crystal; symmetry; case; experiment; method; result
AgInTe2; P4/mmm; -; AgInTe2 (I-42d): formation enthalpy = -123 kJ/mol; DFT-PBEsol; formation energy -0.15 eV per atom
InGaS2; R3m; -; -; r2SCAN+rVV10; volume 23.8 Å³ per atom
SiO2; P6222; -2% biaxial strain in the (0001) plane; -; DFT-PBE; "energy relative to the unstrained cell 4.774 meV/atom; mean in-plane stress, positive in tension -2.725 GPa"
γ-GaSe; R3m; +3% equibiaxial strain in (0001); -; r2SCAN+D3(BJ)-ATM; "energy relative to the unstrained cell 15.97 meV/atom; mean in-plane stress, positive in tension 3.287 GPa"
Cu3AgCl4; P-43m; -; -; DFT-PBEsol; "elastic constant C44 5.96 GPa; Poisson's ratio (Hill average) 0.453; longitudinal speed of sound in a polycrystal 3.727 km/s; transverse speed of sound in a polycrystal 1.088 km/s; elastic Debye temperature 135.9 K"
AgAuSn; I4/mmm; uniaxial strain ε = -1.5% along [110]; -; DFT-PBEsol; "density of states within about 0.2 eV of the Fermi level 0.347 states/eV per atom; uniaxial stress, positive in tension -1.146 GPa"
ZrTiSiGe; Pmmm; -; -; DFT-PBEsol; "lattice constant a 3.774 Å; lattice constant b 3.827 Å; lattice constant c 4.564 Å; density 6.040 g/cm³; mean distance to the nearest neighbour 2.688 Å"
BaSrTi2O6; Fm-3m; +1% [110] uniaxial strain, lateral dimensions fixed; Ba0.5Sr0.5TiO3 (alloy, Pm-3m): optical gap = 3.2 eV (film, spin-coated at 8000 rpm on Si(100), annealed 850 C, reflectance Tauc plot); GLLB-SC; calculated band gap 3.75 eV